{"formula": "Ca4Al3CrSiBO14", "sg": "P1, #1", "xc": "r2SCAN+U", "field gradient Vzz (Cr) [×10²¹ V/m²]": -1.22, "field gradient's asymmetry (Cr)": 0.62, "quadrupole coupling size (Cr) [MHz]": 4.43, "highest NQR line (Cr) [MHz]": 2.36, "field gradient Vzz (Si) [×10²¹ V/m²]": -2.68, "field gradient's asymmetry (Si)": 0.08}
{"formula": "Y3IrPd2In3", "sg": "P-62m, #189", "xc": "r2SCAN", "field gradient Vzz (In) [×10²¹ V/m²]": 2.36, "field gradient's asymmetry (In)": 0.26, "quadrupole coupling size (In) [MHz]": 44.1, "highest NQR line (In) [MHz]": 7.30}
{"formula": "K2ZnPu3O12", "sg": "P-1, #2", "xc": "r2SCAN+U", "field gradient Vzz (K) [×10²¹ V/m²]": -0.29, "field gradient's asymmetry (K)": 0.95, "quadrupole coupling size (K) [MHz]": 0.418, "highest NQR line (K) [MHz]": 0.239, "field gradient Vzz (Zn) [×10²¹ V/m²]": 2.84, "field gradient's asymmetry (Zn)": 0.48}
{"formula": "ScMn6GaSn5", "sg": "P-6m2, #187", "xc": "r2SCAN", "field gradient Vzz (Sc) [×10²¹ V/m²]": -0.88, "field gradient's asymmetry (Sc)": 0.43, "quadrupole coupling size (Sc) [MHz]": 4.66, "highest NQR line (Sc) [MHz]": 0.980, "field gradient Vzz (Mn) [×10²¹ V/m²]": -4.74, "field gradient's asymmetry (Mn)": 0.61}